Simulation summary

Formula	Symmetry	System	Method	Calculated electronic band gap [eV]
rhombohedral ordered AlTe$_{0.5}$Se$_{0.5}$	R3m	two-dimensional crystal, 4 monolayers	HSE06@PBE	1.5
VCr$_{3}$O$_{4}$Cl$_{4}$	-	two-dimensional crystal	PBE	0.0